the study of a defect in HSE06 (with r2SCAN's lattice and size correction) run on Bi7Ta3O18 (bismuth tantalum oxide) in P1, Ti at the Bi position finished: HSE06 donor ionization energy = 0.97 eV, HSE06 defect acceptor level above the VBM = 3.30 eV, HSE06 ionization energy of the deepest defect level, measured from the nearer band edge = 0.97 eV
HSE06 run on NaSr7Ti6Ir2O24 in P1 finished: maximum atomic magnetic moment μ_max = 0.81 μB, saturation magnetisation μ_0M_s = 0.07 T
r2SCAN run on Ga7AlSi8O28 in P1 finished: heat of formation = -2.6 eV atom⁻¹
r2SCAN run on SmNiSi3 (samarium nickel silicide) in I4mm finished: mean formation energy of a set of vacancies = 1.17 eV
r2SCAN+rVV10 run on Mg2Ge3O8 in P63mc finished: average volume per atom = 10 Å3/atom
PBEsol run on Ta-Mo-Co compound Ta5Mo4Co in P4/mmm finished: average volume per atom = 16 Å3/atom
G0W0@r2SCAN run on strontium gallium tantalate in I4/m finished: computed Eg^G₀W₀ = 6.36 eV
r2SCAN+U run on CaCu2V2O8 (calcium copper vanadium oxide) in P21/c finished: heat of formation = -2.1 eV atom⁻¹
r2SCAN run on EuGe2-type calcium disilicide in P-3m1 finished: total magnetic moment per atom = 0.0 μB/atom
r2SCAN run on tetragonal La4310 (remark: the magnetic order is undecided) finished: maximum atomic magnetic moment μ_max = 1.27 μB, saturation magnetisation μ_0M_s = 0.05 T, spin polarization ratio at the Fermi energy (absolute value) = 24 %, FM stabilisation energy against the most favourable competing order = -6 meV per magnetic atom
r2SCAN run on Sc3GaN (scandium gallium nitride) in Pm-3m finished: volumetric mass density = 4.35 g/cm3, E_coh = 5.23 eV atom⁻¹, total density of states (TDOS) at EF = 0.436 per eV per atom
HSE06 run on Ag2ZnGeTe4 in I-4 finished: valence-band Nv*K* at the HSE06 level = 0.9, smallest principal hole effective mass (HSE06) = 0.22 m₀, HSE06-calculated hole mass mh along the highest-mass direction = 0.44 m₀, smallest HSE06 direct gap between the top two valence bands near the band edge = 0.09 eV, assured hole complexity factor calculated with the HSE06 hybrid functional = 0.9, assured DOS mass md* for holes from HSE06 = 0.31 m₀
mBJ run on Mg6NiO8 in Fm-3m finished: computed difference between the lowest direct gap and the fundamental band gap in mBJ = 0.28 eV
r2SCAN, against HSE06's band edges run on PbZrO3 in Pbam, interstitial Na finished: depth of the donor charge transition level from the CBM = 0.25 eV, acceptor level above the VBM = 3.61 eV, deepest defect transition level, from the nearer of the VBM and CBM = 0.25 eV
PBEsol run on Cr3Si-type Nb3Sb, (321) slab finished: specific surface energy = 2.3 J/m^2
r2SCAN run on Pa-Os compound PaOs in Cmcm finished: total magnetic moment per atom = 0.0 μB/atom
PBEsol run on Lu7Nb8CrC16 (lutetium niobium chromium carbide) in P-1 finished: volumetric mass density = 9.64 g/cm3, E_compound − E_competing phases = 56 meV atom⁻¹, total density of states (TDOS) at EF = 0.24 per eV per atom
r2SCAN run on Sc-Ir-Al compound ScIrAl5 in P4/mmm, (102) slab finished: specific surface energy = 1.6 J/m^2
r2SCAN run on BaAu2SnS4 in C2221, (011) surface finished: specific surface energy = 0.2 J/m^2
r2SCAN run on Mg7Sn3O2 in Cmmm, (010) surface finished: work function φ = 4.4 eV
HSE06 run on Pd7Cd4Ga6 in Im-3m finished: computed band gap = 0.0 eV
r2SCAN run on InNbO3 (indium niobium oxide) in R-3 finished: average volume per atom = 18 Å3/atom
HSE06 run on Sr3Ga4O9 (strontium gallium oxide) in P-1 finished: computed band gap = 4.6 eV
r2SCAN run on MnAl7W12O48 (manganese aluminum tungsten oxide) in P1 finished: heat of formation = -2.5 eV atom⁻¹
r2SCAN run on CuTa2Te4 (copper tantalum telluride) in C2/m finished: volumetric mass density = 9.30 g/cm3, E_compound − E_competing phases = 103 meV atom⁻¹, E_coh = 4.41 eV atom⁻¹, total density of states (TDOS) at EF = 0.46 per eV per atom
r2SCAN run on LaAg5F8 (lanthanum silver fluoride) in I-4m2 finished: volumetric mass density = 6.45 g/cm3, E_compound − E_competing phases = 41 meV atom⁻¹, E_coh = 3.88 eV atom⁻¹
derived from HSE06+D3, and from the study of self-trapping (r2SCAN, with the carrier's self-interaction removed), with any spin-orbit correction run on gamma-stannous fluoride finished: computed Eg (incl. any SOC shift) − STH level depth = 1.78 eV
RPBE run on Mn3B in Cmcm, (010) surface (remark: relaxed again to an a axis 6% shorter than its try's) finished: DFT-RPBE adsorption energy E_ads of H = -0.51 eV, ΔE_OH* (RPBE) = -0.80 eV, DFT-RPBE adsorption energy of atomic hydrogen minus that of OH = 0.29 eV
HSE06 run on silver hollandite (AgMn4O8) finished: computed band gap = 0.0 eV
r2SCAN+rVV10 run on Cu2HfTe3 (copper hafnium telluride) in C2/m finished: elongation of the crystal's equilibrium form = 1.4, Wulff shape flatness = 1.52, largest {hkl} Wulff area fraction = 34 %, average surface energy of the equilibrium crystal shape = 0.47 J/m^2, formation energy of a 5-nanometer particle = -0.445 eV atom⁻¹, Wulff shape sphericity Ψ = 0.84
r2SCAN run on Pr-Mg-Cu compound PrMg2Cu9 in P63/mmc (remark: 4f moments left out) finished: total magnetic moment per atom = 0.0 μB/atom
PBEsol run on FeNiSi (iron nickel silicide) in Pnma finished: volumetric mass density = 7.31 g/cm3, E_compound − E_competing phases = 65 meV atom⁻¹, total density of states (TDOS) at EF = 0.71 per eV per atom